A Ga atom (bonded to 5 O; 3.29 Å from the defect) at an O vacancy (charge 0; the missing O was bonded to 3 Ga; nearest metals Ga at 1.4 Å, Ga at 1.8 Å, Ga at 2.2 Å, Ga at 2.8 Å and Ga at 3.0 Å) in amorphous Ga2O3 was studied in r²SCAN (remark: such values missed their lab check; a learned potential made the glass; the sign means little, as η is near 1), where its ⁷¹Ga quadrupole coupling C_Q (eQV_zz/h) equals -10.4 MHz and its asymmetry parameter of the nuclear quadrupole interaction equals 0.96.
Within r²SCAN, an O atom (bonded to 2 Ga and 1 Zn; 3.74 Å from the defect) at an O vacancy (charge 0; the missing O was bonded to 1 Ga and 2 Zn; nearest metals Ga at 1.4 Å, Zn at 1.5 Å, Zn at 1.8 Å, Ga at 3.3 Å and Ga at 3.4 Å) in amorphous Ga-Zn-O with Ga:Zn = 1:1 (remark: not checked against measurements; a learned potential made the glass; with the core hole its sign may differ) is found to have an initial-state ΔBE(O 1s) vs. the O mean in the defect-free film of 0.01 eV and an initial-state O 1s core-level binding energy shift relative to the same atom in the defect-free structure of -0.07 eV.
An O atom (bonded to 2 In and 1 Ga; to 2 In, 1 Ga and 1 Zn without the defect; 2.74 Å from the defect) at an O vacancy holding one H (charge +1; as H on metal; the missing O was bonded to 2 In and 2 Zn; nearest metals Zn at 1.9 Å, In at 2.0 Å, Zn at 2.3 Å, In at 2.4 Å and Ga at 3.4 Å) in amorphous InGaZnO4 (cooled at 3 K/ps) was studied in r²SCAN (remark: not checked against measurements; a learned potential made the glass; without the cell's charged background, about 0.2 eV higher per unit of positive charge; with the core hole its sign may differ), where its initial-state ΔBE(O 1s) vs. the O mean in the defect-free film equals 0.43 eV and its initial-state O 1s core-level binding energy shift relative to the same atom in the defect-free structure equals 0.27 eV.
the gas-phase reaction ZrCl3(OiPr) → ZrHCl3 + Me2CO was studied in transition-state theory on ωB97M-V//PBE0-D3(BJ) (remark: not checked against measurements; the saddle lies below the separated products; a structure keeps a stray imaginary mode), where its log10 k$_{uni}$ (s⁻¹) in the high-pressure limit at 400 °C equals -1.1.
the gas-phase dissociative electron attachment e⁻ + GeCl2(NMe3) → GeCl2⁻ + NMe3 was studied in CCSD(T)//ωB97X-D3(BJ) (remark: not checked against measurements), where its thermochemical reaction threshold ΔE(0 K) equals -0.21 eV.
Within r2SCAN molecular dynamics, one impact of a neutral 25 eV H atom on rearranged amorphous Al$_{2}$O$_{3}$ with F (incident along the normal, on a line that passes 1.32 Å from F 0.7 Å above the top and 1.45 Å from Al 0.5 Å below the top, slab at 0 K) (remark: one trajectory, not a mean; a learned potential made the glass) is found to have a kinetic energy of the retained atoms at the end of the 82 fs run of 1.43 eV, a ΔE$_{pot}$ at end of run (82 fs) of 1.66 eV and a cumulative energy removed by heat-bath damping at the end of the run (t = 82 fs) of 0.11 eV.
One impact of a neutral 50 eV Ar atom on F-terminated Si(100)-(2×1) (one F per dimer atom) (incident along the normal, aimed at a point 0.1 Å from the highest Si atom, on a line that passes 0.59 Å from F 1.5 Å above the top and 0.10 Å from Si at the top, slab at 0 K, at the moment of the greatest force on the projectile) was studied in RPBE on r2SCAN geometries (remark: not checked against measurements; one trajectory, not a mean), where its system potential energy measured from that of the unperturbed target and the free projectile equals 16.04 eV.
Within LAK on r2SCAN geometries, an O atom (bonded to 2 Ga and 1 Zn; 2.76 Å from the defect) at an O vacancy with one H 2.2 Å away (charge -1; as H on metal; the missing O was bonded to 2 Ga and 1 Zn; the metals nearest to the vacant site are Ga at 1.2 Å, Zn at 1.9 Å, Ga at 2.4 Å, Ga at 2.7 Å and Zn at 3.1 Å) in amorphous Ga-Zn-O with Ga:Zn = 2:1 (remark: such values missed their lab check; a learned potential made the glass; metals trap two of the electrons) is found to have a ¹⁷O quadrupolar coupling constant C_Q of 5.36 MHz.
A Ga atom (bonded to 3 N at 1.91 to 1.95 Å; 1.9 Å from the defect's centre; 3.5 Å into the GaN from the interface) at an N vacancy (charge +1; 4.4 Å into the GaN from the interface) in a stack of SiO$_{2}$-on-GaN heterostructure with (1-100) substrate orientation was studied in r2SCAN ΔSCF on HSE06 geometries (remark: atoms' shifts narrowly missed their lab check; one small model of the interface), where its Ga 2p core-level shift relative to the mean binding energy inside defect-free GaN equals 0.58 eV.
An In atom (bonded to 6 O; to 5 O without the defect; 2.88 Å from the defect) at interstitial H (charge -1; as a hydroxyl; nearest metals In at 2.6 Å, In at 2.7 Å, In at 2.7 Å, In at 2.7 Å and In at 2.9 Å) in amorphous In2O3 was studied in HSE06 on r2SCAN geometries (remark: such values missed their lab check, which had only other elements; a learned potential made the glass; it may ionize in a larger cell; metals trap two of the electrons, and in HSE06 such forms are almost never as stable as charge +1), where its ¹¹⁵In quadrupole coupling C_Q (eQV_zz/h) equals -221 MHz.
The reaction InCl3(g) → InCl2* + Cl* (dissociative adsorption; the two halves go to neighbouring atoms of two dimers in one row) at whichever two nearby dimer atoms give the lowest path (bare Ge and bare Ge) on 2×1 reconstruction of the clean Ge(001) surface (2.56 nm² cell) was studied in r2SCAN+rVV10 (remark: not checked against measurements), where its pre-reaction adsorption energy, negative when bound equals -2.75 eV.
Within HSE06, the H interstitial near the SiO$_{2}$/Si(001) interface (model 2) (1.3 Å into the Si from interface 1, bonded to 2 Si at charge +1, bonded to 1 Si at charge -1, Fermi level at the VBM of Si, against H2 molecules) (remark: one site in one model; not checked against measurements) is found to have a formation energy of the +1 charge state of 0.27 eV, a formation energy of the 0 charge state of 0.82 eV and a formation energy of the -1 charge state of 1.71 eV.
The reaction Zn-O + H2 → Zn-H + H-O of one molecule with one Zn-O bond in non-crystalline ZnSnO$_{3}$ (at one 1.99 Å bond picked as typical, with the attacked Zn bonded to 4 O, and the leaving O to 4 Zn at angles of 90°, 109° and 113° to the bond, at the transition state) was studied in r2SCAN+rVV10 (remark: a learned potential made the glass; other bonds change too; reducing the cations instead may be far more favourable; a higher saddle may lie on the way), where its imaginary frequency ν‡ with the rest of the glass network frozen equals 498 cm-1, its r(Zn_attacked–O_leaving) equals 3.10 Å, its distance between the attacked Zn and the attacking H of the molecule equals 1.77 Å, its H–H separation between the attacking and transferring atoms of the molecule equals 0.91 Å and its internuclear distance r from the migrating H to the leaving-group O equals 1.33 Å.
Mo(CO)₆* splitting into Mo(CO)₅* and CO* on the (112) facet of tetragonal MoSi₂, Si-terminated, with 6.1 Cl per nm² preadsorbed (slab area 1.65 × 10⁻¹⁴ cm² per cell) was studied in harmonic transition-state theory on rev-vdW-DF2 (remark: this method missed its lab check on clean surfaces' barriers; the surface itself rearranges; the search may have missed a lower arrangement of the layer; may include a further rebuilding of the surface; may be too fast, as any rise to the separated fragments isn't counted), where its log10 k$_{f}$(200 °C) in s⁻¹ equals -3.2, its log10 k$_{f}$(300 °C) in s⁻¹ equals -0.3, its log10 k$_{f}$(400 °C) in s⁻¹ equals 1.8 and its log10 of the probability of reaction per impinging gas molecule at 300 °C, provided the layer does not block it equals -13.0.
Within r2SCAN+rVV10, the band of the antisymmetric Mo-C stretch of C bonded to three Mo and O (mixed with the skeletal bend at C bonded to three Mo and O; one mode per cell) at the reacting site after the step W(CO)6 → W(CO)5* + CO* on adsorbate-free Mo(110) (1.1 nm² cell) (remark: not checked against measurements; the product may have lower forms) is found to have an absolute IR intensity A per cell (E-field perpendicular to the surface) of 0.1 km/mol.
Within r2SCAN + T-matrix and Boltzmann transport, Ge incorporated on the Zn sublattice in zincblende SeZn [F-43m, #216] (charge +2, no free-carrier scattering, 1e20 defects/cm³) (remark: this method missed its lab check on dopants that give free carriers; the change in the bonds probably reaches beyond the atoms calculated) is found to have a κ$_{lat}$ at 300 K with the defects modeled as pure mass disorder of 18.1 W/(m·K).
Within G0W0@ωB97X-D3(BJ)//ωB97X-D3(BJ), gaseous GeCl3(O2CH) (name: trichloro(formato)germane) is found to have an IE of occupied level 7, numbered from the top with degenerate levels merged of 14.2 eV, an IE of occupied level 8, numbered from the top with degenerate levels merged of 14.8 eV, an IE of occupied level 9, numbered from the top with degenerate levels merged of 16.4 eV, an IE of occupied level 10, numbered from the top with degenerate levels merged of 16.8 eV, an IE of occupied level 11, numbered from the top with degenerate levels merged of 17.9 eV and an IE of occupied level 12, numbered from the top with degenerate levels merged of 18.7 eV.
Ar at the Σ17(410)[001] STGB in fcc Cu (one solute atom per 0.79 nm²) was studied in GGA-PBEsol (remark: the same calculation in r2SCAN missed its lab check), where its segregation energy at the preferred site with respect to the substitutional position in bulk Cu (negative = exothermic) equals -1.90 eV.
Within G0W0@ωB97X-D3(BJ)//ωB97X-D3(BJ), gaseous MoCl4(PMe3) (name: tetrachloro(trimethylphosphine)molybdenum) (remark: not checked against measurements) is found to have an IE of occupied level 19, numbered from the top with degenerate levels merged of 23.4 eV, an IE of occupied level 20, numbered from the top with degenerate levels merged of 24.4 eV, an IE of occupied level 21, numbered from the top with degenerate levels merged of 24.9 eV and an IE of occupied level 22, numbered from the top with degenerate levels merged of 25.2 eV.
the third transition state in the aqueous cleavage of the Si-O bond of Si(CH3)2(OH)-OSi(OH)3 (a cluster model of a low-k organosilicate) by HF with H3PO4 (3 further explicit waters, etchant at 1 mol/L, its parts already together, associative path; at this point: Si-O breaks and H transfer) was studied in ωB97M-V/SMD//B3LYP-D4, where its Wiberg bond index of the Si–O bond to the leaving group equals 0.33, its charge of the central Si in Knizia's intrinsic atomic orbital scheme equals 1.69 e and its IAO charge q(O) of the leaving atom equals -0.95 e.
Within r²SCAN, a Ga atom (neighbours O at 1.81, 1.84, 1.88 and 1.98 Å; nearest metal Zn at 2.82 Å; 2.61 Å from the defect) at interstitial H (charge +1; as a hydroxyl; nearest metals Ga at 2.5 Å, Ga at 2.6 Å, Ga at 2.6 Å, Ga at 3.1 Å and Ga at 3.2 Å) in amorphous oxide with a metal composition of In:Ga:Zn = 1:4:1 (remark: not checked against measurements; a learned potential made the glass; without the cell's charged background, about 0.2 eV higher per unit of positive charge; with the core hole its sign may differ) is found to have an initial-state ΔBE(Ga 1s) vs. the Ga mean in the defect-free film of 0.55 eV and an initial-state Ga 1s core-level binding energy shift relative to the same atom in the defect-free structure of 0.56 eV.
Within HSE06 on r2SCAN geometries, an O atom (bonded to 1 In and 2 Ga; 3.53 Å from the defect) at an O vacancy holding one H (charge +1; as H on metal; the missing O was bonded to 1 In and 2 Ga; nearest metals Ga at 1.9 Å, In at 2.2 Å, Ga at 2.3 Å, Ga at 3.1 Å and Ga at 3.7 Å) in amorphous In-Ga oxide (In:Ga = 1:2) (remark: such values missed their lab check; a learned potential made the glass) is found to have a ¹⁷O quadrupolar coupling constant C_Q of 5.91 MHz.
the Σ11 (113)[1-10] symmetric tilt grain boundary in fluorite NiSi2 (pulled along its normal at 0 K with the lateral lattice held, 42-site bicrystal 3.8 Å across at its narrowest with boundaries 12 Å apart, 450 eV cutoff) was studied in RPBE (remark: not checked against measurements), where its last normal stress before it first gives way equals 15.7 GPa.
Within LDA, rock-salt MgO with 1 Zr for Mg and 1 Mg vacancy in 16 formula units (lowest arrangement found, stress-free, space group I4/mmm, pseudocubic axes a ≤ b ≤ c, single domain at 0 K and fixed strain) (remark: the same calculation in r2SCAN+rVV10 missed its lab check; r2SCAN+rVV10 misses the rise in permittivity seen in real (Be,Mg)O films) is found to have a mean zero-frequency dielectric permittivity ε(0) of 11.3, a static dielectric tensor component ε$_{aa}$ of 11.2, a static permittivity in the b direction of 11.2 and a static dielectric constant along c of 11.5.
Within optB88-vdW, Se$_{2}$W [P6$_{3}$/mmc, #194] (2H polytype, in shear on (0001) along [1-100], other stresses relaxed) is found to have a τ$_{true}$ at shear strain γ = 1.4% of 0.16 GPa, a τ$_{true}$ at shear strain γ = 3.5% of 0.36 GPa, a τ$_{true}$ at shear strain γ = 4.4% of 0.42 GPa, a τ$_{true}$ at shear strain γ = 5.2% of 0.41 GPa and a τ$_{true}$ at shear strain γ = 7% of 0.36 GPa.
Within HSE06 on r2SCAN geometries, a Ga atom (bonded to 4 O at 1.81 to 1.93 Å) in amorphous Ga-Zn oxide (Ga:Zn = 5:1) (defect-free, quenched sample 3) (remark: such values missed their lab check; a learned potential made the glass; the sign means little, as η is near 1) is found to have a ⁷¹Ga quadrupole coupling C_Q (eQV_zz/h) of 20.9 MHz.
An O atom (bonded to 4 Zn; 3.27 Å from the defect) at interstitial H (charge -1; as a hydroxyl; nearest metals Zn at 2.4 Å, Zn at 2.9 Å, In at 2.9 Å, Zn at 2.9 Å and In at 3.0 Å) in amorphous In-Zn-O with In:Zn = 1:3 was studied in LAK on r2SCAN geometries (remark: such values missed their lab check; a learned potential made the glass; it may ionize in a larger cell; metals trap two of the electrons, and in HSE06 such forms are almost never as stable as charge +1; includes a lasting rearrangement of the glass), where its ¹⁷O quadrupolar coupling constant C_Q equals 1.67 MHz.
SiClI$_{2}$* → SiI$_{2}$* + Cl* on the Si-terminated Mo$_{5}$Si$_{3}$(110) surface was studied in optB88-vdW//rev-vdW-DF2 (remark: the same calculation in rev-vdW-DF2 missed its lab check), where its energy barrier for the surface reaction from the adsorbed initial state equals 0.49 eV.
Within CCSD(T)//ωB97X-D3(BJ), the gas-phase dissociative electron attachment e⁻ + BPhCl2 → BCl2⁻ + Ph (remark: not checked against measurements) is found to have a thermochemical reaction threshold ΔE(0 K) of 3.69 eV.
A pair made of Ti incorporated on the Si sublattice and a C interstitial in 4H-CSi (in its lowest form at each charge) was studied in DD-r2SCAN (remark: not checked against measurements), where its relaxation volume for q = +2, E$_{F}$ at the VBM equals 14.5 Å³, its relaxation volume (charge state +2, electron reservoir at the CBM) equals 15.5 Å³, its change in formation energy per unit tensile biaxial strain in the (001) plane for charge state +2 with the Fermi level at the valence band maximum equals -631 meV/%, its strain derivative of the defect formation energy for uniaxial stress along [100] (tensile strain positive), charge state +2, E$_{F}$ at the VBM, minimum over defect orientations equals -272 meV/% and its maximum strain derivative of the defect formation energy over orientations, uniaxial tension along [100], charge state +2, Fermi level at the VBM equals -211 meV/%.
One Kr atom in non-crystalline LaAlO$_{3}$ (at one cell's bottleneck, centred 1.81 Å from the nearest atom of the undisturbed glass, closest contact Kr to O 2.56 Å) was studied in r2SCAN on r2SCAN+rVV10 geometries (remark: not checked against measurements; a learned potential made the glass; bonds of the glass change; what the saddle joins is unconfirmed; the barrier is only a lower bound for its path; a lower path may be missing), where its permeation energy barrier ΔE$_{perm}$ (top of the easiest pathway through the glass, with the free gas as zero) equals 3.64 eV and its migration energy E$_{m}$ (deepest site to the peak of the lowest-barrier path across the glass) equals 2.24 eV.
the gas-phase dissociative ionization e⁻ + Pt(OH)(dmap) → Pt(OH)⁺ + dmap + 2 e⁻ (dmap: 1-dimethylamino-2-propoxo) was studied in PBE0-D3(BJ)//ωB97X-D3(BJ) (remark: not checked against measurements), where its thermochemical reaction threshold ΔE(0 K) equals 13.10 eV.